Simulation summary

## EtSH adsorbed on GaN(0001), with H on three in four of the top Ga atoms, coverage 0.95 per nm², intact
rev-vdW-DF2//r2SCAN+rVV10 results
remark: not checked against measurements; the slab has an unscreened polarization field
E<sub>ad</sub> (negative values indicate attraction to the surface): -1.27 eV